Simulation summary

PBEsol run on Hf4MnGa (P4/mcc) finished: enthalpy of formation = -0.25 eV atom⁻¹
PBEsol run on La3YAu4Si4 (C2/m) finished: enthalpy of formation = -0.88 eV atom⁻¹
PBEsol run on ScAuGa (Imm2) finished: enthalpy of formation = -0.79 eV atom⁻¹
PBEsol run on SrPt4As6 (C2/c) finished: enthalpy of formation = -0.67 eV atom⁻¹
MS2 run on BaSrHg2P2 (P-3m1) finished: enthalpy of formation = -0.58 eV atom⁻¹
r2SCAN+D3(BJ) run on Hf3TiSe5Te3 (P3m1) finished: enthalpy of formation = -1.28 eV atom⁻¹
r2SCAN run on ZrPd2Sb (P63/mmc) finished: enthalpy of formation = -0.73 eV atom⁻¹
r2SCAN run on TaRh2 (Cmcm) finished: enthalpy of formation = -0.57 eV atom⁻¹
PBEsol run on InAlPSb (P3m1) finished: enthalpy of formation = -0.18 eV atom⁻¹
r2SCAN run on Zr3S4Te2 (C2/m) (remark: doubtful: it includes the strain energy of another functional's geometry) finished: enthalpy of formation = -1.55 eV atom⁻¹
MACE-MPA-0 (machine-learned potential) run on VZnCd2 (P4/mmm) finished: enthalpy of formation = 0.22 eV atom⁻¹
vdW-DF-cx run on Ca2LaRuO6 (P-1) (remark: doubtful: it includes the strain energy of another functional's geometry) finished: enthalpy of formation = -2.66 eV atom⁻¹
HSE06 run on Ti6CrNi5 (Cmmm) finished: enthalpy of formation = -0.19 eV atom⁻¹
SevenNet-l3i5 (machine-learned potential) run on MgZn2Se3 (I-4m2) finished: enthalpy of formation = -0.89 eV atom⁻¹
SevenNet-0 (machine-learned potential) run on InAl4N2P3 (R3m) finished: enthalpy of formation = -0.51 eV atom⁻¹
HSE06 run on Zn4CdS4Te (I4/m) (remark: doubtful: it includes the strain energy of another functional's geometry) finished: enthalpy of formation = -0.49 eV atom⁻¹
HSE06+D3(BJ) run on TiNAt (Pmmn) finished: enthalpy of formation = -1.36 eV atom⁻¹
PBEsol run on IrSn4 (P3121) finished: enthalpy of formation = -0.25 eV atom⁻¹
LDA run on KP3O8 (C2/m) finished: enthalpy of formation = -2.40 eV atom⁻¹
MS-PBEl run on Pd4CuNiIn6 (I4/mmm) (remark: doubtful: it includes the strain energy of another functional's geometry) finished: enthalpy of formation = -0.36 eV atom⁻¹
r2SCAN run on Pb4Zn2Se5Te (P3m1) finished: enthalpy of formation = -0.53 eV atom⁻¹
SCAN+rVV10 run on ScPt6Zn (P4/mmm) finished: enthalpy of formation = -0.83 eV atom⁻¹
LDA run on CuAl3As2Te2 (P-4m2) finished: enthalpy of formation = -0.38 eV atom⁻¹
PBEsol+D3 run on ZnN4H8Cl2 (C2/m) (remark: doubtful: it includes the strain energy of another functional's geometry) finished: enthalpy of formation = -0.63 eV atom⁻¹